First-principles data

Ba4Au3Ga (Pmm2) / r2SCAN / ħω_p: 2.86 eV / r.m.s. Fermi speed: 4.26 ×10⁵ m/s / ρλ: 27.7 ×10⁻¹⁶ Ω m² / ωp,min: 1.55 eV / Drude plasma energy (maximum over directions): 3.38 eV / product of bulk resistivity and mean free path (ρ0λ) along the optimal axis: 20.3 ×10⁻¹⁶ Ω m²
MoRhPd2 (P4mm) / r2SCAN / real part of the dielectric function at 633 nm: -11 / imaginary part of the dielectric function at 633 nm: 34
C17H15BrO (P21) / r2SCAN+rVV10 / average volume of carbon atoms by Bader partitioning: 10.7 Å3 / average volume of hydrogen atoms by Bader partitioning: 6.5 Å3 / average volume of oxygen atoms by Bader partitioning: 15.0 Å3 / average volume of bromine atoms by Bader partitioning: 39.0 Å3
ZrAuInGa (Pmmm) / r2SCAN / Zr 4d partial density of states at the Fermi level per eV per Zr atom: 0.75 / Au 5d partial density of states at the Fermi level per eV per Au atom: 0.097 / In 5s partial density of states at the Fermi level per eV per In atom: 0.015 / In 5p partial density of states at the Fermi level per eV per In atom: 0.18 / Ga 4s partial density of states at the Fermi level per eV per Ga atom: 0.013 / Ga 4p partial density of states at the Fermi level per eV per Ga atom: 0.12